With SevenNet-0 (machine-learned potential), we obtain for Rh4Co (I4/m) an elastic constant C44 of 105.8 GPa, a Poisson's ratio (Hill average) of 0.377, a longitudinal speed of sound in a polycrystal of 5.424 km/s, a transverse speed of sound in a polycrystal of 2.411 km/s and an elastic Debye temperature of 339.0 K. With r2SCAN, we obtain for a neutral P-on-Cu antisite in K2CuP (Cmcm) (32-atom cell) a largest shift of a host atom of 0.454 Å. With r2SCAN, we obtain for the (110) surface of LaY4Al5 (P4/mmm) (10.2 Å film) a surface energy of 1.07 J/m². With r2SCAN, we obtain for Hf5Ti3C8 (C2/m, no. 12) a formation energy of -0.58 eV per atom. With HISS, we obtain for a (110)-oriented L21 TaCo2Al surface (4.2 Å thin film) (remark: doubtful: it includes the strain energy of another functional's geometry) a surface energy of 2.65 J/m². Calculations on a (100) slab of Co3Ga (~7 Å thick, outermost Ga replaced by Sn) with r2SCAN yield a density of states within about 0.2 eV of the Fermi level of 0.636 states/eV per atom, a spin polarisation near the Fermi level of -56.07 % and a largest spin moment on one atom of 1.875 μB. With r2SCAN+SOC, we obtain for a (010)-oriented WSb2S surface (C2/m, no. 12) (4.8 Å thin film) an ionization potential of 4.37 eV. Calculations on the (110) surface of Ca8RhAg2 (C2/m) (10.0 Å film) with PBEsol yield a surface energy of 0.53 J/m². With PET-OMat-S (machine-learned potential), we obtain for a (10-10)-oriented Au3Bi5Sb surface (P31m, no. 157) (5.9 Å thin film) a surface energy of 0.35 J/m². Calculations on the neutral point defect Cu_Sb (site 3 of 3) in Sr2AgCu3Sb4 (P-4m2, no. 115) (supercell size: 40 atoms, reference: pure elements) with r2SCAN+D4+SOC (remark: doubtful: it includes the strain energy of another functional's geometry) yield a formation energy of 2.17 eV. Calculations on a (001)-oriented Pb2O3 surface (P21/c, no. 14) (7.2 Å thin film) with PBEsol yield a surface energy of 0.73 J/m². Calculations on VCr7 (Cmmm, no. 65) with PBEsol yield a density of states within about 0.4 eV of the Fermi level of 0.636 states/eV per atom. Calculations on a (10-10)-oriented Pd4Cu3Ga2 surface (P-3m1, no. 164) (3.6 Å thin film) with HSE06 yield a calculated band gap of 0.00 eV. Calculations on the point defect Ir_Ta in rhombohedral Ba2BiTaO6 (1 out of 4) with r2SCAN yield a lattice constant a of 6.077 Å, a lattice constant c of 14.67 Å, a mean distance from the doped site to its 6 nearest neighbours of 1.986 Å and a change in volume per atom of -0.850 %. With PET-OMat-S (machine-learned potential), we obtain for Mn2CrCo6Ge3 (C2/m, no. 12) a volume of 11.9 Å³ per atom. Calculations on Mn2Fe10CoNi (Amm2, no. 38) with MACE-MPA-0 (machine-learned potential) yield an elastic Debye temperature of 375.6 K.